r²SCAN+rVV10 gives an m-HfO2 (111) slab in vacuum (P21/c, 5 cation layers) (HCl adsorbed on both faces, 1 per 49 Å² on each) (remark: not checked against measurements) a surface stress fxx (x along the 7.26 Å cell edge, tensile > 0) of 4.30 N/m, an in-plane surface stress normal to the 7.26 Å lattice vector (positive = tensile) of 0.96 N/m and a magnitude of the surface shear stress along the 7.26 Å cell edge of 1.07 N/m.